{"compound": "hydroxyl-covered monoclinic HfO₂(1̄11) with OH densities of 2.3 nm⁻² (terminal) and 2.3 nm⁻² (bridging)", "system": "C atom (bonded to 3 H and C; 1.6 Å above the adsorbate-free surface's top heavy atom) of intact adsorbed ZnEt2, adsorbate coverage of 0.76 per nm²", "method": "HSE06 ΔSCF on r2SCAN+rVV10 geometries", "remark": "its lab check passed, but had no case like this", "C 1s core ionization energy (relative to the vacuum level of the surface with no adsorbate, calibrated using one experimental peak) [eV]": 289.51}
{"compound": "gas-phase electron-impact dissociative ionization e + CrBr₃ → CrBr₂⁺ + Br + 2e", "method": "CCSD(T)//ωB97X-D3(BJ)", "remark": "not checked against measurements; some of this molecule's thresholds have a large triples correction", "thermodynamic threshold (T = 0 K) [eV]": 11.64}
{"compound": "interstitial O in a bcc Mo Σ27 (1 4̄ 1)/(1̄1 4̄ 5) asymmetric GB with 35.4° misorientation", "system": "ML-potential energy ranking 36 of 87 (1 = lowest energy), solute loading 0.79 atoms per nm²", "method": "PBEsol + Landauer transport", "remark": "the same calculation in r2SCAN missed its lab check on pure metals' clean boundaries", "additional specific resistance due to the solute [fΩ m²]": 0.048, "ASR (area-specific resistance) [fΩ m²]": 0.957, "1 − T̄ for electrons incident from the (1 4̄ 1) grain (T̄ = mean transmission probability) [%]": 55.0, "1 − T̄ for electrons incident from the (1̄1 4̄ 5) grain (T̄ = mean transmission probability) [%]": 54.3, "conductance per area from the Landauer formula [×10¹⁵ S/m²]": 0.5712}
{"compound": "clean Rh(111) surface", "system": "C atom (in C6H14NSi; bonded to H, N and 2 C; one of 2 alike) of reacted SiH3(NiPr2) (split into C6H14NSi (on Rh) and 3 × H (on Rh)), adsorbate coverage of 1.01 per nm²", "method": "PBEsol ΔSCF on r2SCAN+rVV10 geometries", "remark": "not checked against measurements; other products may be lower; the hole is probably overscreened in this small cell; a charge-transfer final state, so the main line may lie higher", "core-level C 1s binding-energy shift (relative to C bonded to H, N and 2 C in gaseous SiH3(NiPr2), after adding the adsorbate-free surface's work function) [eV]": -0.27}
{"compound": "a-SiO₂ (4.1 OH/nm²)", "system": "band of the bend of OH bonded to Si (mixed with the Si-O stretch of OH bonded to Si; motion of the slab's own bonds; the lower in wavenumber of 2 such; one mode per cell) at the reacting site before the step O-H* + SiCl4 → O-SiCl3* + HCl, simulation cell of 1.5 nm²", "method": "rev-vdW-DF2", "remark": "not checked against measurements; one small patch, and a learned potential made the glass; less sure, as it couples to atoms that were held", "IR band intensity per simulation cell (electric field along the surface normal) [km/mol]": 20}
{"compound": "clean TiN(100)", "system": "bis(dimethylamino)dimethylsilane adsorbed, supercell area of 1.16 nm²", "method": "RPBE//r2SCAN+rVV10", "remark": "not checked against measurements", "molecular ΔE_ads (negative for binding) [eV]": 0.90}
{"compound": "bare Si(100) p(2×2) surface with tilted dimers", "system": "C atom (bonded to 3 H and N; one of 6 alike) of intact adsorbed Al(NMe2)3, adsorbate coverage of 0.85 per nm²", "method": "r2SCAN ΔSCF on r2SCAN+rVV10 geometries", "remark": "not checked against measurements", "C 1s XPS chemical shift from C bound to 3 H and one N in gas-phase Al[N(CH3)2]3 [eV]": -0.19, "initial-state part of the C 1s shift (relative to C bonded to 3 H and N in gaseous Al(NMe2)3) [eV]": 1.68, "final-state (screening) part of the C 1s shift (relative to C bonded to 3 H and N in gaseous Al(NMe2)3) [eV]": -1.87}
{"compound": "C2H4 adsorbed on bare monoclinic ZrO2(-111)", "system": "coverage 0.75 per nm², intact", "method": "r2SCAN+rVV10", "E_ads (negative for stable adsorption) [eV]": -0.62}
{"compound": "amorphous indium zinc oxide with an atomic In:Zn ratio of 1:3", "system": "interstitial H (charge -1)", "method": "r2SCAN", "remark": "not checked against measurements; a learned potential made the glass; without the cell's charged background, about 0.2 eV higher per unit of positive charge; with the core hole its sign may differ; some sites include a lasting rearrangement of the glass; most sites probably have a lower form", "O 1s core-level shift ΔEB in the initial-state approximation, averaged over all O within 4 Å of the defect and referenced to those atoms without the defect (mean value for 16 sites) [eV]": -0.09, "initial-state O 1s binding energy shift (averaged over O atoms within 4 Å of the defect, relative to the same atoms in the defect-free structure, minimum of 16 sites) [eV]": -0.20, "initial-state O 1s binding energy shift (averaged over O atoms within 4 Å of the defect, relative to the same atoms in the defect-free structure, maximum of 16 sites) [eV]": 0.08}
{"compound": "amorphous InGaZnO4", "system": "In atom (bonded to 5 O; to 6 O without the defect; 2.51 Å from the defect) at an O vacancy (charge +2; the missing O was bonded to 3 In and 1 Zn; nearest metals In at 2.2 Å, In at 2.4 Å, Zn at 2.5 Å, In at 2.5 Å and Zn at 3.1 Å)", "method": "r2SCAN", "remark": "such values missed their lab check, which had only other elements; a learned potential made the glass", "¹¹⁵In C_Q [MHz]": 261, "ηQ": 0.60}
{"compound": "O-site vacancy at the (010)-plane 180° domain wall in Pca2₁ orthorhombic Hf₀.₅Zr₀.₅O₂", "system": "tetragonal distortion pattern retained, polar layers in registry, alternating cation planes along [001], q = +1, defect at fractional coordinates (0.25, 0.75, 0.25) of the nonpolar parent, 3-coordinate O site, 53 Å² of wall per defect", "method": "LDA on r2SCAN+rVV10 geometries", "remark": "not checked against measurements; uncorrected for its images' field, which can attract the wall", "abs(ΔE) between the two domains [eV]": 0.025}
{"compound": "amorphous In2O3", "system": "O atom (bonded to 3 In; 2.59 Å from the defect) at an O vacancy holding one H (charge +1; as H on metal; the missing O was bonded to 4 In; nearest metals In at 2.0 Å, In at 2.1 Å, In at 2.4 Å, In at 2.4 Å and In at 3.7 Å)", "method": "LAK on r2SCAN geometries", "remark": "such values missed their lab check; a learned potential made the glass", "¹⁷O NMR quadrupolar coupling parameter C_Q [MHz]": 5.27}
{"compound": "aqueous oxidation of the Si-Si bond of Si(OH)-Si at a corner of a ten-atom cage cut from silicon and capped with H, as on a (111) face (a cluster model of silicon) by HO2⁻", "system": "stepwise oxidation mechanism, 3 additional explicit waters, etchant concentration 1 mol/L", "method": "ωB97M-V/C-PCM//B3LYP-D4", "remark": "this method missed its lab check", "Gibbs free energy of the reactant complex relative to the separated reactants at 25 °C [kJ/mol]": -17.8, "free energy of the Si–O bond-forming transition state TS1 relative to the isolated reactants at 25 °C [kJ/mol]": 22.4, "Gibbs free energy of the intermediate (adduct) relative to the separated reactants at 25 °C [kJ/mol]": -11.0, "Gibbs energy at 25 °C of the second activated complex (formation of Si–O, scission of Si–Si and O–O, transfer of hydrogen) taking the separated reactants as zero [kJ/mol]": 6.1, "Gibbs free energy of the product complex relative to the separated reactants at 25 °C [kJ/mol]": -520.4}
{"compound": "gaseous VBr3", "system": "name: vanadium tribromide", "method": "r2SCAN-D4//ωB97X-D3(BJ)", "remark": "not checked against measurements", "vertical ionisation energy (VIE) [eV]": 8.63, "adiabatic ionization energy (AIE) [eV]": 8.51, "EA_vert [eV]": 2.42, "electron affinity (adiabatic) [eV]": 2.84, "anion VDE [eV]": 3.24}
{"compound": "Aurivillius-phase strontium bismuth tantalate", "space_group": "Cmc2₁", "system": "Zn_Ta", "method": "DD-RSH-CAM", "remark": "this charge state isn't settled", "shortest Zn–O separation, defect charge -3 [Å]": 1.99, "magnitude of the Zn displacement from its lattice site for defect charge -3 [Å]": 0.10}
{"compound": "an O vacancy with added 2 H near the interface of amorphous Al2O3 on amorphous InGaZnO4", "system": "2.0 Å into the amorphous Al2O3 from interface 2", "method": "HISS", "remark": "one site in one model; the passivant doesn't stay bonded at the defect; includes a wider rearrangement of the stack; an unsure charge correction; its depth differs with its charge; the same calculation in HSE06 missed its lab check", "+4/+2 CTL referenced to the VBM of amorphous InGaZnO₄ [eV]": 3.27}
{"compound": "copper dialuminide (CuAl₂)", "space_group": "I4/mcm", "system": "Ge_Al, chemical potentials bounded by the elemental phases or spontaneous vacancy formation, competing compounds not considered", "method": "r2SCAN", "remark": "not checked against measurements", "heat of solution of bulk germanium at the Cu-rich limit [eV]": 0.32, "heat of solution of bulk germanium at the Al-rich limit [eV]": 0.56}
{"compound": "asymmetric 74° grain boundary (-2 -8 5)/(6 -2 9) in L10 TiAl", "method": "r2SCAN", "remark": "a lower structure may exist; without spin, though a magnetic state lies lower", "areal excess volume [Å]": 0.13, "nearest-neighbour Al–Al spacing (minimum) [Å]": 2.54, "minimum Al-Ti internuclear distance [Å]": 2.56, "nearest-neighbour Ti–Ti spacing (minimum) [Å]": 2.64}
{"compound": "HCl adsorbed on the Si-terminated TiSi(210) surface (b < c < a)", "method": "detailed balance with unit sticking on r2SCAN+rVV10//rev-vdW-DF2", "remark": "the same calculation in rev-vdW-DF2 missed its lab check on binding energies", "lg(k_des/s⁻¹) at T = 200 °C": 9.5, "lg(k_des/s⁻¹) at T = 300 °C": 10.3, "lg(k_des/s⁻¹) at T = 400 °C": 10.8}
{"compound": "titanium diboride (TiB₂)", "space_group": "P6/mmm", "system": "vacancy-mediated migration of nickel, replacing titanium, with a titanium-site vacancy as its partner", "method": "r2SCAN", "remark": "this method missed its lab check; may not be converged with the cell's size; an upper bound", "activation energy of diffusion at a fixed vacancy concentration [eV]": 4.67}
{"compound": "wurtzite beryllium oxide", "system": "Mg_Be, chemical potentials referenced to the elemental phases", "method": "r2SCAN with HSE06 band edges", "remark": "not converged with the cell's size; not checked against measurements", "formation energy for EF in the middle of the band gap [eV]": 1.37, "favored charge state for the Fermi level at the gap center [e]": 0.00}
{"compound": "gas-phase dissociation Ir(C5Me5)(CO)2⁻ → Ir(CO)2⁻ + C5Me5", "method": "ωB97M-V//ωB97X-D3(BJ)", "remark": "not checked against measurements; the ion is at best metastable; a dipole-bound anion wouldn't show in this basis", "ΔE of dissociation at 0 K [eV]": 2.35}
{"compound": "polar orthorhombic (Pca21) HfO₂ with 50% Zr on the cation sites, the dopants filling adjacent cation planes in turn, normal to the b axis", "system": "fully relaxed Hf₁₆Zr₁₆O₆₄ supercell", "method": "HSE06", "theoretical bandgap (counting any defect levels) [eV]": 5.81}
{"compound": "substitutional C on the S site in freestanding 1T-ZrS₂ monolayer", "method": "dielectric-dependent range-separated hybrid r2SCAN", "remark": "the same atoms are lower as another defect; such values missed their lab check", "(2+/0) thermodynamic transition level above the valence band edge [eV]": 1.25, "(2+/0) thermodynamic transition level below the conduction band edge [eV]": 1.61, "absolute (+2/0) transition level (vacuum level = 0) [eV]": -6.26, "(0/2-) thermodynamic transition level above the valence band edge [eV]": 1.63, "(0/2-) thermodynamic transition level below the conduction band edge [eV]": 1.23, "absolute (0/-2) transition level (vacuum level = 0) [eV]": -5.88}
{"compound": "Zr₂InN", "space_group": "P6₃/mmc", "system": "geometry optimized at the r²SCAN level", "method": "r2SCAN with spin–orbit coupling + Boltzmann transport with a constant mean free path", "remark": "the same calculation in r2SCAN missed its lab check", "ordinary Hall effect (OHE) coefficient in a weak a-axis magnetic field at 295 K (negative for electrons) [×10⁻¹⁰ m³/C]": -2.56, "ordinary Hall coefficient R0 in the low-field limit (T = 295 K, H ∥ c, negative for electrons) [×10⁻¹⁰ m³/C]": -4.81, "ordinary RH at 295 K (low-field limit, directional average, negative if electron-like) [×10⁻¹⁰ m³/C]": -3.31}
{"compound": "gaseous TiCl3(OtBu)", "system": "name: (tert-butoxo)trichlorotitanium", "method": "PBE0-D3(BJ)//ωB97X-D3(BJ)", "remark": "not checked against measurements; the ion is at best metastable", "adiabatic ionization energy (AIE) [eV]": 9.85}
{"compound": "amorphous In-Ga-Zn-O (In:Ga:Zn = 4:2:3)", "system": "O atom (bonded to 1 In, 1 Ga and 2 Zn; 3.87 Å from the defect) at interstitial H (charge +1; as a hydroxyl; nearest metals Zn at 2.5 Å, Zn at 2.5 Å, In at 2.5 Å, Ga at 2.8 Å and Ga at 2.8 Å)", "method": "r2SCAN", "remark": "such values missed their lab check; a learned potential made the glass", "¹⁷O NMR quadrupolar coupling parameter C_Q [MHz]": 1.49, "ηQ": 0.28}
{"compound": "free pair of neutral sodium and niobium atoms", "system": "lowest-energy electronic solution found", "method": "scalar-relativistic r2SCAN", "excitation energy from the lowest to the next electron configuration found at 0.2 Å [eV]": 0.01, "excitation energy from the lowest to the next electron configuration found at 0.25 Å [eV]": 0.57, "excitation energy from the lowest to the next electron configuration found at 0.4 Å [eV]": 0.88, "excitation energy from the lowest to the next electron configuration found at 0.45 Å [eV]": 0.37, "excitation energy from the lowest to the next electron configuration found at 0.5 Å [eV]": 0.05, "excitation energy from the lowest to the next electron configuration found at 0.6 Å [eV]": 0.56}
{"compound": "Rh_1 on W(211)", "method": "transition-state theory on r2SCAN+rVV10 with PBEsol's prefactor", "remark": "this method missed its lab check on barriers; the program warned about an electronic state; the slab's magnetism may be an artefact", "hopping rate per path in the second easiest direction at 25 °C [s⁻¹]": 3.4e-14, "hopping rate per path in the second easiest direction at 100 °C [s⁻¹]": 4.8e-09, "hopping rate per path in the second easiest direction at 250 °C [s⁻¹]": 0.0035, "hopping rate per path in the second easiest direction at 400 °C [s⁻¹]": 6.3}
{"compound": "reaction SiCl* + H* → HCl* + Si* on Si-terminated C49-TiSi2(021) (axes a < c < b)", "method": "rev-vdW-DF2", "dTS(Si-Cl), breaking bond [Å]": 2.70, "Cl-H bond length in the transition state (forming bond) [Å]": 1.56, "ν_imag of the transition state (magnitude, slab frozen) [cm⁻¹]": 654, "net Bader charge of the adsorbate at the transition state [e]": -0.22, "ΔE_ZPE‡ for the forward reaction [eV]": -0.10}
{"compound": "tungsten disilicide (WSi₂)", "system": "ledge along [11̄0] on the (110)-oriented surface, C11b structure, unreconstructed, one layer high, from the vicinal (1 1 -1) surface with terraces 7.8 Å wide, third lowest-energy edge termination in PBEsol at midway chemical potentials, whose least coordinated atom is W with 5 neighbours, with 1 fewer Si atom per period than the crystal and its terraces would have, for the W atom with 5 neighbours within 3.13 Å", "method": "PBEsol", "outward relaxation perpendicular to the vicinal surface relative to the bulk-terminated position [Å]": -0.17, "average relative bond-length change Δd/d_bulk [%]": -4.0, "εd − EF (occupied states only) [eV]": -2.05}
{"compound": "clean Ru(0001) surface", "system": "C atom (in C4H11OSi; bonded to 2 H, O and C) of reacted SiMe3(OEt) (split into C4H11OSi (on Ru) and CH3 (on Ru)), adsorbate coverage of 0.99 per nm²", "method": "r2SCAN on r2SCAN+rVV10 geometries", "remark": "other products may be lower", "C Bader charge (ground state) [e]": 0.57, "Bader charge of C with the core hole (hole charge included) [e]": -0.54, "Bader electron gain ΔN of the adsorbate in response to core ionization (overestimates the transferred charge)": 0.56}